Relaxed structures from a DFT study of N on O's site near the interface of amorphous Al2O3 on amorphous In3GaZn2O8

They can include metastable forms and reference structures, such as a clean host or a free molecule. Learned potentials proposed many of the starting structures, and made any amorphous part.

A periodic cell (Al104Ga20In60NO315Zn40, charge +2, net moment 1 μB), relaxed in HSE06:
540
Lattice="11 11 0 -11 11 0 0 0 26.1985" pbc="T T T"
O 7.535 9.521 0.241
O 0.317 10.013 0.243
O 0.325 21.144 0.198
In -2.776 3.519 0.349
O -3.42 9.415 0.312
In -2.725 14.471 0.384
In 2.591 3.809 0.577
O -5.471 7.158 0.595
O 5.586 7.205 0.649
Zn -4.124 11.21 0.697
Zn 3.58 11.344 0.714
Zn -7.407 11.371 0.737
In 2.595 14.75 0.684
O -1.883 5.259 0.846
Zn 6.851 11.268 0.759
Ga -5.218 16.311 1.014
Ga -5.27 5.278 1.067
In 0.021 6.022 1.052
In -1.553 9.043 1.085
O -4.989 14.162 1.135
O -1.769 16.1 1.124
In 3.468 18.483 1.064
O 1.333 18.821 1.105
In -1.612 20.27 1.07
In 3.525 7.47 1.202
O 1.347 7.675 1.211
O 5.979 14.213 1.188
In -0.096 17.297 1.216
O 3.902 5.224 1.381
O 3.863 16.232 1.446
Zn 0.074 2.527 1.622
Zn -0.027 13.323 1.578
O -7.73 9.74 1.749
O 3.318 9.662 1.718
O -1.789 2.413 1.754
O 3.381 13.028 1.781
O -1.893 13.155 1.782
Zn -9.666 9.771 1.943
O -7.712 13.085 1.904
Zn 1.393 9.675 2.01
O 0.959 4.28 2.169
O -1.575 18.603 2.322
O -1.282 7.363 2.398
O -5.104 11.182 2.357
O 5.904 11.155 2.45
O 1.288 14.447 2.456
O 0.804 0.887 2.576
Zn -2.514 5.703 2.62
O 8.902 10.634 2.61
O 0.895 11.686 2.579
O -4.43 5.76 2.75
O -4.437 16.608 2.723
O -2.025 10.287 2.767
In -5.647 13.15 2.787
Zn -2.496 16.633 2.831
In 5.277 13.154 2.858
O -7.198 7.288 3.115
O 4.076 7.208 3.252
Ga 2.272 12.806 3.325
Zn 4.134 5.183 3.385
Ga -8.659 12.512 3.436
O 0.483 17.431 3.446
In 4.432 9.769 3.472
Zn 4.119 16.27 3.47
Zn -2.136 2.781 3.58
In -6.864 9.398 3.638
Ga -0.533 11.014 3.57
Ga 10.354 11.137 3.611
Zn -2.182 13.541 3.64
O 0.283 20.481 3.623
O 0.345 9.365 3.792
O -1.54 4.632 3.974
In -3.769 10.616 3.974
O 7.13 13.044 3.951
O -1.563 15.321 4.033
Ga -0.827 18.733 4.039
Ga -0.792 7.84 4.121
O -4.935 8.923 4.081
O 3.686 11.726 4.117
O -3.94 12.812 4.129
In 0.683 4.671 4.22
In 7.365 10.779 4.173
O -6.269 14.524 4.222
Zn 2.188 18.098 4.236
O 6.205 9.058 4.264
O -7.599 11.301 4.335
O 4.718 14.617 4.291
In 0.62 15.431 4.261
In 6.386 6.983 4.367
In -4.448 6.967 4.605
O -0.984 1.553 4.73
O 1.772 2.717 4.691
O 2.689 5.26 4.795
O 0.535 6.789 4.822
Zn 2.713 7.189 4.773
O -1.02 12.274 4.754
O 2.585 16.304 4.831
O -2.476 18.04 4.848
O 1.728 13.632 4.917
O -2.387 7.689 5.059
O 3.292 9.066 5.093
O -8.101 8.623 5.25
Zn 1.133 20.465 5.411
Zn 1.406 9.446 5.525
O 9.023 10.102 5.514
O -4.061 5.05 5.625
In 6.272 13.783 5.712
In -4.714 13.923 5.693
O -4.105 15.918 5.65
O -0.14 19.003 5.796
In -2.05 15.979 6.027
In 3.243 3.746 6.06
In -2.062 4.776 6.067
O 5.232 6.863 6.087
O -3.386 10.615 6.054
Zn 3.684 11.472 6.085
O 6.84 11.641 6.132
Zn 0.649 2.297 6.216
O 0.008 4.351 6.225
O -5.793 6.919 6.208
In 3.149 14.88 6.156
Zn -7.599 11.336 6.332
O 0.049 15.807 6.261
Zn 1.13 12.682 6.465
O -6.476 13.064 6.506
O -0.328 9.403 6.558
In -1.888 11.943 6.622
In 9.01 11.953 6.581
O 4.425 13.265 6.622
O 1.873 10.903 6.702
O -2.907 2.98 6.845
O -2.842 13.85 6.774
In -2.108 19.405 6.811
Zn 0.333 6.133 6.917
O 2.376 7.721 6.917
O -9.463 10.61 6.876
In 4.431 8.46 6.971
In -7.112 8.141 7.12
In -2.078 8.421 7.091
Zn 0.372 17.526 7.05
Zn -5.083 16.477 7.25
Zn -5.064 5.494 7.284
O -1.588 6.338 7.502
O -6.547 10.177 7.519
O -0.415 1.741 7.626
O 2.102 2.836 7.615
O 4.497 10.426 7.567
O -1.693 17.447 7.57
O 1.98 13.949 7.748
N 1.707 7.048 7.845
O -0.167 12.097 7.802
O 4.279 4.563 7.915
O 7.094 8.79 7.86
O 1.802 18.69 7.856
Ga 0.516 10.255 8.049
In -4.522 10.655 8.011
O 4.218 15.68 7.999
O -3.836 8.607 8.084
In 6.458 10.899 8.108
Ga 1.009 20.457 8.198
O -2.719 11.612 8.534
O 8.37 11.549 8.587
In -7.033 13.469 8.616
O -0.754 20.064 8.645
In 3.926 13.552 8.693
O -4.132 4.913 8.91
O -5.08 12.68 8.871
In -3.276 13.78 8.903
In 7.79 13.86 8.947
O -4.178 15.846 8.9
O 5.955 12.84 8.983
In 0.384 2.915 9.123
O 4.439 8.039 9.07
O -1.021 9.387 9.079
Zn -2.286 5.64 9.244
O -6.593 7.926 9.211
In 0.351 13.895 9.188
Zn -2.336 16.59 9.202
O -1.511 14.819 9.418
O 1.673 9.723 9.469
O -1.505 3.875 9.703
Zn 2.088 7.521 9.7
In 3.826 10.048 9.67
In 6.521 8.143 9.791
In -7.023 9.987 9.84
O -7.72 11.928 9.814
Zn 2.177 18.475 9.829
In 4.749 5.226 9.939
O -9.171 9.575 9.855
O 3.235 12.027 9.895
In -4.423 8.105 10.007
In 4.741 16.284 9.976
O -4.931 10.142 10.193
O 5.971 10.145 10.22
In -1.785 11.107 10.317
O -2.548 18.221 10.333
Ga -0.896 19.087 10.258
O 1.73 3.822 10.393
In 9.254 11.213 10.386
O 1.762 14.774 10.413
O -0.062 1.313 10.454
O -2.472 7.174 10.472
Ga -0.884 8.188 10.496
O -0.145 12.306 10.511
O -6.478 14.26 10.618
O 0.424 17.893 10.612
Zn -9.399 11.421 10.666
Zn 1.534 11.4 10.679
O 4.516 14.334 10.694
O 0.482 7.051 10.791
O 3.143 6.357 10.911
Zn -5.137 12.628 10.88
O -3.098 12.755 10.934
O 7.944 12.813 10.986
Zn 5.903 12.876 10.983
O 3.138 17.32 11.044
O 5.935 6.53 11.08
O -5.032 6.441 11.186
O -1.186 20.52 11.482
Ga 2.927 2.945 11.569
Ga 2.92 13.871 11.607
O -1.254 9.566 11.723
O 3.528 9.476 11.831
In 1.312 16.333 11.842
In 1.36 5.424 11.884
In -1.789 3.033 12.033
O -7.273 9.495 12.005
Zn -3.218 17.459 12.118
Zn -3.135 6.406 12.229
In 4.382 7.466 12.22
In -1.934 13.871 12.17
In -6.545 7.425 12.314
Zn 5.444 10.326 12.297
O -8.842 12.424 12.276
O 2.116 12.353 12.301
O -0.252 14.942 12.434
O -0.196 4.114 12.547
O 5.307 12.17 12.637
O -3.117 15.607 12.621
O -3.099 4.56 12.738
O -4.773 8.514 12.702
O 6.068 8.601 12.738
O -5.654 12.199 12.667
O 2.928 4.282 12.809
Zn -5.488 10.308 12.771
O 2.812 15.178 12.877
O -0.932 1.444 13.323
Ga -1.116 19.974 13.283
Ga -1.093 8.963 13.447
O -0.97 12.338 13.377
O -2.43 18.684 13.457
Ga 0.9 1.475 13.593
O -2.32 7.548 13.622
In -8.549 9.411 13.64
In 2.471 9.457 13.65
Ga 0.857 12.456 13.603
O 0.587 19.395 13.72
O 0.617 8.41 13.837
O 3.404 7.561 13.991
O 0.778 16.707 13.951
O 3.375 18.498 14.006
O 0.938 5.711 14.093
Ga -5.088 13.02 14.178
Al -0.085 15.228 14.152
Al -3.74 4.114 14.306
Al 0.027 4.255 14.284
Ga 5.936 12.73 14.26
O -3.253 13.423 14.328
O 5.547 14.645 14.265
O -5.338 14.854 14.27
Al -3.533 15.255 14.297
Zn 3.838 4.473 14.406
Zn 3.777 15.346 14.438
O -9.613 10.962 14.516
O 7.707 13.379 14.458
In -3.901 8.521 14.616
In 7.034 8.676 14.562
O 1.39 10.983 14.562
O -4.657 10.46 14.675
O 6.414 10.679 14.718
O 0.909 13.903 14.744
O 1.024 2.89 14.754
O 9.426 9.974 14.793
O -1.606 9.94 14.934
Al 0.703 18.099 14.934
Al 0.748 7.121 15.042
O -1.597 15.5 15.027
In 9.185 12.105 15.245
O -1.384 4.438 15.344
In -1.859 12.081 15.266
O -3.748 5.56 15.418
O -3.749 16.71 15.374
O -7.952 9.351 15.707
O 3.085 9.411 15.725
Al -7.39 7.604 15.848
Al 3.651 7.669 15.85
O -0.845 18.277 15.829
O 4.062 5.808 15.9
O -0.803 7.258 15.936
O -5.388 7.654 15.94
O 5.619 7.729 15.944
O -5.705 12.587 15.919
O 4.026 16.751 15.922
Al -2.059 16.975 15.947
Al -2.056 5.974 16.01
O 5.258 12.556 16.041
Al -9.169 10.525 16.23
O 1.883 17.854 16.191
O 3.068 3.554 16.276
O 1.951 6.93 16.275
Al 1.836 10.544 16.267
Al -4.859 11.061 16.297
O 2.984 14.524 16.296
Al -1.263 19.995 16.272
Al -5.271 5.845 16.443
Al 5.765 5.9 16.413
Al -1.247 8.956 16.398
Al 6.209 11.102 16.409
Al 1.288 2.653 16.54
Al 1.19 13.656 16.507
O -2.945 8.444 16.648
O 8.045 8.546 16.586
O -0.549 2.073 16.705
Al 2.422 5.226 16.706
O -0.64 13.092 16.711
Al 2.353 16.192 16.722
O -3.19 11.43 16.806
O 7.906 11.416 16.847
O -8.88 12.133 16.836
O 0.306 9.733 16.942
O 2.011 12.163 16.906
Al -6.415 13.888 16.946
O 0.283 20.731 16.895
O 0.733 4.358 17.026
Al 4.528 13.877 16.978
O 0.625 15.324 17.061
Al -1.194 3.673 17.24
O -5.256 15.222 17.24
O 5.702 15.19 17.277
O -5.511 9.841 17.389
O 5.51 9.864 17.429
Al -1.23 14.61 17.434
Al -4.486 8.266 17.505
Al 6.54 8.305 17.495
O -2.117 16.188 17.532
O -2.112 5.245 17.639
O -2.936 2.941 17.759
O -7.167 7.747 17.863
O 3.872 7.782 17.878
O -2.973 13.915 17.856
O -4.416 6.425 17.981
O -4.37 17.453 17.976
Al -3.739 4.477 18.117
Al -3.732 15.499 18.128
O -8.41 10.257 18.2
O 2.594 10.297 18.23
Al -6.923 9.402 18.336
Al 4.082 9.433 18.351
Al -3.096 12.258 18.361
Al 7.938 12.312 18.356
O -6.768 13.034 18.428
O 2.584 5.335 18.457
O 4.156 13.078 18.482
O 2.517 16.319 18.472
Al 0.819 20.634 18.632
O 1.466 2.591 18.72
Al 0.844 9.653 18.672
Al -8.435 12.132 18.668
Al 2.52 12.17 18.726
Al 2.705 7 18.941
O 1.4 13.602 18.851
Al 1.109 4.405 19.025
Al 2.686 17.979 18.962
O -0.757 3.546 19.092
O 6.462 11.692 19.147
Al 1.079 15.396 19.117
O 1.305 19.021 19.145
O 1.334 8.048 19.186
O -0.861 9.12 19.233
O -4.534 11.62 19.181
O -0.828 14.527 19.23
O -4.206 8.561 19.258
O 6.824 8.593 19.254
O -0.86 20.129 19.262
Al -0.103 1.897 19.436
O 0.067 5.803 19.444
O -1.688 11.912 19.38
O 9.331 11.949 19.371
O -10.216 11.233 19.492
O 0.014 16.781 19.484
O 0.765 11.23 19.578
Al -0.134 12.883 19.571
Al -3.799 6.827 19.697
Al -3.792 17.872 19.706
O -3.533 4.779 19.87
Al -1.565 5.081 19.852
Al -0.341 7.475 19.903
Al -5.933 12.573 19.947
O -3.511 15.796 19.888
Al -0.349 18.479 19.917
O -2.083 6.849 20.013
Al 5.047 12.605 19.964
Al -1.582 16.08 20.017
O -6.482 9.4 20.135
O 4.519 9.417 20.147
O -2.087 17.852 20.075
Al -1.526 10.368 20.247
Al 9.461 10.405 20.233
Al -4.632 10.023 20.29
Al 6.362 10.057 20.272
O -7.644 11.905 20.375
O 3.32 11.931 20.416
O 3.427 6.837 20.546
O 3.404 17.817 20.562
O 1.866 4.325 20.844
O -5.09 6.435 20.879
O 5.93 6.46 20.892
O -5.105 13.898 20.934
O 1.791 15.358 20.944
O 7.954 10.273 21.048
O 5.87 13.894 20.965
O -3.031 10.213 21.067
O 0.462 1.934 21.185
Al -6.195 7.805 21.287
Al 4.809 7.826 21.306
O 0.407 12.921 21.312
Al -4.876 15.707 21.314
Al 6.114 15.683 21.311
Al -10.063 11.227 21.376
O -5.428 11.421 21.403
O 5.55 11.427 21.373
O -8.945 9.873 21.536
Al -7.229 10.508 21.464
Al 3.779 10.544 21.47
Al 0.935 11.203 21.461
O -1.208 4.679 21.563
Al 2.936 5.524 21.601
O 0.125 7.474 21.626
O 2.078 9.85 21.572
O 0.159 18.472 21.621
O -0.6 10.392 21.726
O 10.4 10.459 21.701
O -1.19 15.659 21.704
Al 2.915 16.538 21.666
Al 1.39 3.109 22.011
O -4.864 8.83 21.971
O 6.14 8.861 21.977
Al 1.331 14.128 22.12
O 4.361 4.623 22.202
Al -4.533 12.774 22.241
O 4.322 15.604 22.227
Al 6.465 12.745 22.284
Al 1.7 8.15 22.382
Al 1.681 19.202 22.385
Al 0.079 5.758 22.452
O 3.602 8.247 22.621
O -7.395 8.333 22.569
Al -3.438 9.537 22.635
Al 7.54 9.638 22.634
Al 0.113 16.806 22.563
O -2.854 13.245 22.718
O 8.13 13.315 22.654
O -3.84 4.874 22.82
O 1.851 6.29 22.759
O -3.831 15.847 22.838
O 1.884 17.362 22.834
Al -2.203 4.1 22.912
O -8.237 13.442 22.975
O 2.717 13.405 23.014
Al -2.228 15.018 22.988
O 0.587 4.016 23.232
O -7.05 10.934 23.274
O 3.955 10.932 23.285
Al -0.546 9.95 23.407
O 0.958 11.4 23.438
O -10.028 11.48 23.415
O 0.659 15.087 23.396
Al -0.558 21.085 23.398
O -2.024 8.851 23.459
O 8.962 8.983 23.464
Al -6.862 14.428 23.488
Al 4.094 14.403 23.507
O -3.944 11.018 23.613
O 7.015 11.128 23.563
O -1.177 5.857 23.748
O -5.422 13.396 23.667
O 5.547 13.408 23.686
Al -8.383 11.887 23.841
O -1.088 17.027 23.827
O 0.754 8.79 23.884
Al 2.599 11.843 23.866
O 0.717 19.88 23.853
O 5.015 6.444 24.147
O -6.008 6.486 24.06
Al -4.492 5.754 24.226
Al -6.878 7.941 24.19
Al 4.128 7.9 24.247
Al -2.615 12.26 24.206
Al 8.478 12.513 24.225
Al -4.432 16.776 24.246
Al -5.619 10.797 24.301
Al 5.391 10.822 24.32
Al -1.768 7.334 24.399
Al -1.758 18.478 24.403
O -1.694 3.352 24.554
O -1.222 11.229 24.563
O 9.8 11.372 24.554
O -1.696 14.5 24.637
O -3.461 7.091 24.848
O -5.622 9.113 24.823
O 5.36 9.122 24.819
O -3.444 18.149 24.842
Al 0.043 3.808 24.855
Al 0.031 14.851 25.002
Al 0.501 0.659 25.332
Al 0.468 11.566 25.332
O -6.987 14.4 25.272
O 3.957 14.409 25.289
O 2.801 19.105 25.328
O 2.824 8.024 25.415
O 2.277 11.569 25.536
O -8.677 11.66 25.523
O -4.494 4.586 25.56
Al 1.054 8.411 25.64
O -3.55 12.758 25.628
O 7.423 12.806 25.645
Al -5.324 13.591 25.575
Al 5.64 13.636 25.596
O -4.399 15.616 25.591
Al 1.014 19.518 25.599
O 1.05 4.919 25.792
O -0.716 7.695 25.795
Al -4.474 8.19 25.818
Al 6.532 8.237 25.815
O -5.835 11.764 25.782
O 5.159 11.78 25.804
O 0.335 13.271 25.841
O -0.764 18.851 25.826
O 0.426 2.364 25.864
O 0.926 15.869 26.159
